Calculations on substitutional antimony on the silicon site in zinc-blende silicon carbide (charge state +1, free-carrier scattering neglected, defect concentration 1 × 10²⁰ cm⁻³) with PBEsol (partly with r2SCAN force constants) + T-matrix and Boltzmann transport (remark: the same calculation in r2SCAN missed its lab check on dopants that give free carriers; the defect's scattering is probably a little low; may not be converged in the phonon mesh; from a small supercell, whose images affect the defect strongly) yield a κ_L (300 K, defect IFC perturbation only) of 393 W/m-K.

With PBEsol (partly with r2SCAN force constants) + T-matrix and Boltzmann transport, we obtain for a nickel interstitial defect in corundum (aluminum oxide) (charge state +2, 2 unpaired electrons, free-carrier scattering neglected, defect concentration 1 × 10²⁰ cm⁻³, directionally averaged) (remark: the same calculation in r2SCAN missed its lab check on dopants that give free carriers; the defect's scattering is probably a little low; leaves out scattering by the defect's spin or reorientation) a κ_L (300 K, massless defect, IFC perturbation only) of 30.2 W/m-K.